Simulation summary

According to HSE06 on r²SCAN+rVV10 geometries, the (11-20) 180° domain boundary of R3c LiTaO3 (180° Y wall under -1% basal-plane biaxial strain) (remark: not checked against measurements) has a barrier for the whole wall to move one step of 24.4 mJ/m².
At the HSE06 on r²SCAN+rVV10 geometries level, a 180° wall with an (100) wall plane in the polar o-phase (Pca2_1) of HfO2 (tetragonal mode not reversed, polar layers shifted ½ cell, strain ⊥ P: 0% along a, -1.5% along b) (remark: not checked against measurements; no true barrier, as the top lies below an end in this method) shows a barrier for the whole wall to move one step (with oxygen staying in its cation tetrahedron) of -3.0 mJ/m².